Computed values

Compound & Functional & Remark & Result \\
\hline
gas-phase insertion NbH3Cp2 + SiF2 → NbH2(SiHF2)Cp2 & ωB97M-V//ωB97X-D3(BJ) & this method missed its lab check on transition metals' reaction enthalpies & reaction enthalpy ΔHr (298 K) -195.7 kJ/mol; ΔrG(100 °C, 1 bar) -129.3 kJ/mol; ΔrG(200 °C, 1 bar) -111.3 kJ/mol; ΔrG(300 °C, 1 bar) -93.5 kJ/mol; ΔrG(400 °C, 1 bar) -75.8 kJ/mol \\
gas-phase ligand-exchange reaction TaH(CH3)3Cl + BH3 → TaH2(CH3)3 + BH2Cl & PW6B95-D3(BJ)//ωB97X-D3(BJ) & not checked against measurements & reaction enthalpy ΔHr (298 K) 78.7 kJ/mol \\